First-principles data

When ordered Al₀.₇₅In₀.₂₅P (P4̄3m, cubic) is calculated with PET-OMAD-S (machine-learned potential), the E_form is -0.47 eV/atom.
We ran GFN1-xTB (tight binding) on Ge₇C (P4̄3m, cubic) and found that its frequency of the lowest Γ-point optical mode (negative values denote imaginary frequencies) is 69.69 cm^-1.